Calculated properties

DFT-r2SCAN predicts that Ca2FeRh4B4 (Fmmm) has a density of 6.73 g/cm³, an energy above competing phases of 51 meV/atom, a cohesive energy of 5.61 eV/atom and a states at Fermi level of 0.05 per eV per atom.
r2SCANh gives Ti2ON2 (P1) a theoretical least direct gap of 1.92 eV, a density of 4.46 g/cm³ and an energy above competing phases of 46 meV/atom.
DFT-r2SCAN gives the (101) surface plane of CoIr intermetallic (I4<sub>1</sub>/amd, #141) a work function of 4.50 eV.
r2SCAN+rVV10 predicts that indium tin sulfide (In<sub>10</sub>SnS<sub>14</sub>) (Pm, #6) has a bulk modulus of 46 GPa.
r2SCAN+rVV10 gives Cu<sub>4</sub>O<sub>4</sub>STe (P4/n, #85) a volume of 13.8 Å³/atom.
DFT-HSE06 predicts that strontium vanadium oxide (SrV<sub>4</sub>O<sub>9</sub>) (P4/n, #85) has a mean altermagnetic splitting in HSE06 of 0.030 eV.
r2SCAN+rVV10 gives ruthenium gold phosphide (RuAu<sub>3</sub>P<sub>3</sub>) (P1, #1) a density of 11.37 g/cm³, an energy above competing phases of 80 meV/atom, a cohesive energy of 4.38 eV/atom and a states at Fermi level of 0.21 per eV per atom.
r2SCAN+rVV10 gives BiS<sub>3</sub>Sb (Pnma, #62) (no spin) a density of 5.72 g/cm³ and a cohesive energy of 3.30 eV/atom.
DFT-r2SCAN predicts that Ni2NbSi (P-3m1) has a magnetic moment of 0.00 μB/atom.
r2SCAN+rVV10 gives LiCuAl2Te4 (I-4) a magnetic moment of 0.00 μB/atom.
r2SCAN+rVV10 gives lanthanum tungsten arsenide (LaW<sub>2</sub>As<sub>5</sub>) (Pm, #6) a magnetic moment of 0.00 μB/atom.
r2SCAN+U predicts that lithium manganese oxide (LiMn<sub>4</sub>O<sub>8</sub>) (Cm, #8) has a magnetic moment of 0.00 μB/atom.